Calculated properties

Formula	Case	Method	Remark	Arrhenius activation energy for reaction from the adsorbed state (250 °C) [eV]	log10 k_fwd (k_fwd in s⁻¹, adsorbed reactant) at 250 °C	lg(k_rev/s⁻¹), T = 250 °C	Base-10 logarithm of the reactive sticking coefficient, 250 °C
a-SiO2 with 4.1 F/nm²	reaction F* + aniline → NHPh* + HF, 1.45 nm² surface unit cell, gas-phase pressure of 10 Pa	transition-state theory on ωB97M-V//r2SCAN+rVV10	r2SCAN+rVV10 missed its lab check on sticking probabilities; one patch of a glass that a learned potential made; the slab has a lower form	1.40	-1.8	8.4	-12.4
a-Si3N4 with 4.3 NH2/nm² and 4.3 NH/nm²	reaction N-H* + SiH3(nBu) → N-SiH2(nBu)* + H2 (SiH3(nBu) = butylsilane), 1.16 nm² surface unit cell, gas-phase pressure of 10 Pa	transition-state theory on ωB97M-V//r2SCAN+rVV10	r2SCAN+rVV10 missed its lab check on sticking probabilities; its edge-sharing tetrahedra may be unusually reactive; one patch of a glass that a learned potential made; the slab has a lower form	1.58	-3.6	-8.7	-14.6